Computed values

Task: estimate the r2SCAN+rVV10 result for C16H12I2N4O2 (#2).
Answer: mean Bader basin volume (C) 10.2 Å³, mean Bader basin volume (H) 5.4 Å³, mean Bader basin volume (O) 16.9 Å³, mean Bader basin volume (N) 14.9 Å³ and mean Bader basin volume (I) 43.8 Å³

Q: What does DFT (r2SCAN) give for CdZn4Se5 (#119)?
A: The mean Bader basin volume (Cd) is 21.6 Å³, the mean Bader basin volume (Zn) is 14.8 Å³ and the mean Bader basin volume (Se) is 31.6 Å³.

Task: estimate the DFT (r2SCAN) result for CsHgF4 (#15).
Answer: mean Bader basin volume (Cs) 35.0 Å³, mean Bader basin volume (Hg) 16.9 Å³ and mean Bader basin volume (F) 16.8 Å³

Q: What does r2SCAN+U give for SrLa2Co3O9 (C2/c)?
A: The mean Bader basin volume (Sr) is 15.4 Å³, the mean Bader basin volume (La) is 17.2 Å³, the mean Bader basin volume (Co) is 7.1 Å³ and the mean Bader basin volume (O) is 11.6 Å³.

Q: What does DFT (r2SCAN) give for Sr2PdZn4Ge3 (#115)?
A: The mean Bader basin volume (Sr) is 18.7 Å³, the mean Bader basin volume (Pd) is 22.2 Å³, the mean Bader basin volume (Zn) is 16.4 Å³ and the mean Bader basin volume (Ge) is 24.6 Å³.

Q: What does DFT (r2SCAN) give for Pd2TiSb (#123)?
A: The mean Bader basin volume (Pd) is 17.9 Å³, the mean Bader basin volume (Ti) is 10.4 Å³ and the mean Bader basin volume (Sb) is 20.4 Å³.

Task: estimate the DFT (r2SCAN) result for KSrYWO6 (#216).
Answer: mean Bader basin volume (K) 17.0 Å³, mean Bader basin volume (Sr) 17.9 Å³, mean Bader basin volume (Y) 11.8 Å³, mean Bader basin volume (W) 8.4 Å³ and mean Bader basin volume (O) 14.4 Å³

Q: What does r2SCAN+rVV10 give for La4NiTe3 (#65)?
A: The mean Bader basin volume (La) is 24.8 Å³, the mean Bader basin volume (Ni) is 31.6 Å³ and the mean Bader basin volume (Te) is 41.8 Å³.

Task: estimate the DFT (r2SCAN) result for Cs2KMgF6 (#225).
Answer: mean Bader basin volume (Cs) 34.1 Å³, mean Bader basin volume (K) 17.8 Å³, mean Bader basin volume (Mg) 4.4 Å³ and mean Bader basin volume (F) 16.1 Å³

Task: estimate the DFT (r2SCAN) result for Ti12CuIn3 (P4/mmm).
Answer: mean Bader basin volume (Ti) 15.0 Å³, mean Bader basin volume (Cu) 21.6 Å³ and mean Bader basin volume (In) 27.8 Å³

Q: What does r2SCAN+rVV10 give for C6H6AsBrO3 (#14)?
A: The mean Bader basin volume (C) is 11.1 Å³, the mean Bader basin volume (H) is 4.5 Å³, the mean Bader basin volume (As) is 9.0 Å³, the mean Bader basin volume (O) is 17.5 Å³ and the mean Bader basin volume (Br) is 35.1 Å³.

Task: estimate the DFT (r2SCAN) result for Sc5Co2Ag (#140).
Answer: mean Bader basin volume (Sc) 13.4 Å³, mean Bader basin volume (Co) 26.3 Å³ and mean Bader basin volume (Ag) 32.9 Å³

Q: What does r2SCAN+rVV10 give for BiP (C2/m)?
A: The mean Bader basin volume (Bi) is 33.2 Å³ and the mean Bader basin volume (P) is 24.5 Å³.

Q: What does DFT (r2SCAN) give for Pr3Si2 (#127)?
A: The mean Bader basin volume (Pr) is 25.8 Å³ and the mean Bader basin volume (Si) is 29.4 Å³.

Q: What does DFT (r2SCAN) give for Sr2Zn3Al4Sn (#115)?
A: The mean Bader basin volume (Sr) is 19.4 Å³, the mean Bader basin volume (Zn) is 24.7 Å³, the mean Bader basin volume (Al) is 17.6 Å³ and the mean Bader basin volume (Sn) is 32.9 Å³.

Q: What does r2SCAN+rVV10 give for C7H13N13O5 (P-1)?
A: The mean Bader basin volume (C) is 7.1 Å³, the mean Bader basin volume (H) is 2.5 Å³, the mean Bader basin volume (O) is 18.0 Å³ and the mean Bader basin volume (N) is 13.4 Å³.

Q: What does DFT (r2SCAN) give for Mg3RhGa (Pmmn)?
A: The mean Bader basin volume (Mg) is 7.0 Å³, the mean Bader basin volume (Rh) is 36.9 Å³ and the mean Bader basin volume (Ga) is 33.5 Å³.

Task: estimate the DFT (r2SCAN) result for Pd7AuP2 (#139).
Answer: mean Bader basin volume (Pd) 15.7 Å³, mean Bader basin volume (Au) 18.0 Å³ and mean Bader basin volume (P) 12.6 Å³

Task: estimate the r2SCAN+rVV10 result for C32H26N2 (#2).
Answer: mean Bader basin volume (C) 11.0 Å³, mean Bader basin volume (H) 6.6 Å³ and mean Bader basin volume (N) 13.9 Å³

Task: estimate the r2SCAN+rVV10 result for C5H3NO3S (#33).
Answer: mean Bader basin volume (C) 9.8 Å³, mean Bader basin volume (H) 5.5 Å³, mean Bader basin volume (O) 16.5 Å³, mean Bader basin volume (N) 7.3 Å³ and mean Bader basin volume (S) 23.6 Å³

Q: What does DFT (r2SCAN) give for SrMgAgSi2 (I-4m2)?
A: The mean Bader basin volume (Sr) is 18.8 Å³, the mean Bader basin volume (Mg) is 6.6 Å³, the mean Bader basin volume (Ag) is 24.2 Å³ and the mean Bader basin volume (Si) is 27.8 Å³.

Task: estimate the r2SCAN+rVV10 result for C14H16N6NiO4S2 (#2).
Answer: mean Bader basin volume (Ni) 8.7 Å³, mean Bader basin volume (C) 9.7 Å³, mean Bader basin volume (O) 17.0 Å³, mean Bader basin volume (N) 15.4 Å³, mean Bader basin volume (H) 4.3 Å³ and mean Bader basin volume (S) 30.3 Å³

Task: estimate the r2SCAN+rVV10 result for La6BiAs3Te2 (C2/m).
Answer: mean Bader basin volume (La) 23.9 Å³, mean Bader basin volume (Bi) 44.7 Å³, mean Bader basin volume (As) 36.4 Å³ and mean Bader basin volume (Te) 42.6 Å³

Q: What does r2SCAN+U give for RbNa2Np2O7 (P-1)?
A: The mean Bader basin volume (Rb) is 22.3 Å³, the mean Bader basin volume (Na) is 8.3 Å³, the mean Bader basin volume (Np) is 14.9 Å³ and the mean Bader basin volume (O) is 16.3 Å³.